Computed values

formula  system  functional  remark  result
isolated neutral Ti–Ti atom pair  lowest electronic state found, interaction energy divided by the bare nuclear Coulomb repulsion  scalar-relativistic r2SCAN  not checked against measurements  screening function (0.2 Å apart) 0.265; screening function (0.25 Å apart) 0.207; screening function (0.3 Å apart) 0.162; screening function (0.35 Å apart) 0.127; screening function (0.4 Å apart) 0.101; screening function (0.45 Å apart) 0.0817
single gas-phase pair of neutral Hf and Os atoms  lowest electronic state found, interaction energy divided by the bare nuclear Coulomb repulsion  scalar-relativistic r2SCAN  not checked against measurements; lacks spin-orbit coupling, which matters here  screening function (1.1 Å apart) 0.00217; screening function (1.2 Å apart) 0.00140; screening function (1.3 Å apart) 0.000869; screening function (1.4 Å apart) 0.000511; screening function (1.5 Å apart) 0.000268; screening function (1.6 Å apart) 0.000106
an isolated pair of neutral I and Ba atoms  lowest electronic state found, the interaction energy over the bare nuclei's repulsion  scalar-relativistic r2SCAN  not checked against measurements  screening function (1.4 Å apart) 0.00279; screening function (1.5 Å apart) 0.00215; screening function (1.6 Å apart) 0.00166; screening function (1.8 Å apart) 0.000933; screening function (2 Å apart) 0.000444; screening function (2.2 Å apart) 0.000139
isolated neutral K–K atom pair  lowest electronic state found, interaction energy divided by the bare nuclear Coulomb repulsion  scalar-relativistic r2SCAN  not checked against measurements  screening function (0.2 Å apart) 0.274; screening function (0.25 Å apart) 0.220; screening function (0.3 Å apart) 0.178; screening function (0.35 Å apart) 0.143; screening function (0.4 Å apart) 0.116; screening function (0.45 Å apart) 0.0963
single gas-phase pair of neutral Rb and Tc atoms  lowest electronic state found, interaction energy divided by the bare nuclear Coulomb repulsion  scalar-relativistic r2SCAN  not checked against measurements; r2SCAN's free Tc atom has a configuration that isn't the lowest in CCSD(T)  screening function (2.8 Å apart) -6.59e-05
single gas-phase pair of neutral Ti and Pt atoms  lowest electronic state found, interaction energy divided by the bare nuclear Coulomb repulsion  scalar-relativistic r2SCAN  not checked against measurements  screening function (0.7 Å apart) 0.0197; screening function (0.8 Å apart) 0.0129; screening function (0.9 Å apart) 0.00856
single gas-phase pair of neutral K and Sn atoms  lowest electronic state found, interaction energy divided by the bare nuclear Coulomb repulsion  scalar-relativistic r2SCAN  not checked against measurements  screening function (0.6 Å apart) 0.0435; screening function (0.7 Å apart) 0.0299; screening function (0.8 Å apart) 0.0210; screening function (0.9 Å apart) 0.0154; screening function (1 Å apart) 0.0115; screening function (1.1 Å apart) 0.00871
isolated neutral Mg–Mg atom pair  lowest electronic state found, interaction energy divided by the bare nuclear Coulomb repulsion  scalar-relativistic r2SCAN  not checked against measurements  screening function (1.4 Å apart) 0.00813; screening function (1.5 Å apart) 0.00689; screening function (1.6 Å apart) 0.00586; screening function (1.8 Å apart) 0.00419; screening function (2 Å apart) 0.00294; screening function (2.2 Å apart) 0.00200
an isolated pair of neutral Mn and Pt atoms  lowest electronic state found, the interaction energy over the bare nuclei's repulsion  scalar-relativistic r2SCAN  not checked against measurements  screening function (0.7 Å apart) 0.0181; screening function (0.8 Å apart) 0.0117; screening function (0.9 Å apart) 0.00774
single gas-phase pair of neutral H and Os atoms  lowest electronic state found, interaction energy divided by the bare nuclear Coulomb repulsion  scalar-relativistic r2SCAN  not checked against measurements  screening function (0.07 Å apart) 0.528; screening function (0.1 Å apart) 0.430; screening function (0.125 Å apart) 0.368; screening function (0.15 Å apart) 0.316; screening function (0.2 Å apart) 0.234; screening function (0.25 Å apart) 0.178
single gas-phase pair of neutral Be and Kr atoms  lowest electronic state found, interaction energy divided by the bare nuclear Coulomb repulsion  scalar-relativistic r2SCAN  not checked against measurements  screening function (0.35 Å apart) 0.152; screening function (0.4 Å apart) 0.126; screening function (0.45 Å apart) 0.104; screening function (0.5 Å apart) 0.0862; screening function (0.6 Å apart) 0.0610; screening function (0.7 Å apart) 0.0453
single gas-phase pair of neutral Si and Tl atoms  lowest electronic state found, interaction energy divided by the bare nuclear Coulomb repulsion  scalar-relativistic r2SCAN  not checked against measurements  screening function (0.6 Å apart) 0.0342; screening function (0.7 Å apart) 0.0240; screening function (0.8 Å apart) 0.0171; screening function (0.9 Å apart) 0.0120
single gas-phase pair of neutral Cu and Rb atoms  lowest electronic state found, interaction energy divided by the bare nuclear Coulomb repulsion  scalar-relativistic r2SCAN  not checked against measurements  screening function (0.6 Å apart) 0.0376; screening function (0.7 Å apart) 0.0248; screening function (0.8 Å apart) 0.0160; screening function (0.9 Å apart) 0.0106; screening function (1 Å apart) 0.00723; screening function (1.1 Å apart) 0.00501
single gas-phase pair of neutral Ne and Rh atoms  lowest electronic state found, interaction energy divided by the bare nuclear Coulomb repulsion  scalar-relativistic r2SCAN  not checked against measurements  screening function (1.8 Å apart) 0.000557; screening function (2 Å apart) 0.000290; screening function (2.2 Å apart) 0.000138; screening function (2.4 Å apart) 6.57e-05; screening function (2.6 Å apart) 3.06e-05; screening function (2.8 Å apart) 1.27e-05
single gas-phase pair of neutral Nb and Te atoms  lowest electronic state found, interaction energy divided by the bare nuclear Coulomb repulsion  scalar-relativistic r2SCAN  not checked against measurements  screening function (0.35 Å apart) 0.0953; screening function (0.4 Å apart) 0.0747; screening function (0.45 Å apart) 0.0602; screening function (0.5 Å apart) 0.0498; screening function (0.6 Å apart) 0.0345; screening function (0.7 Å apart) 0.0234
single gas-phase pair of neutral V and Hf atoms  lowest electronic state found, interaction energy divided by the bare nuclear Coulomb repulsion  scalar-relativistic r2SCAN  not checked against measurements  screening function (0.3 Å apart) 0.116; screening function (0.35 Å apart) 0.0902; screening function (0.4 Å apart) 0.0701; screening function (0.45 Å apart) 0.0547; screening function (0.5 Å apart) 0.0433; screening function (0.6 Å apart) 0.0281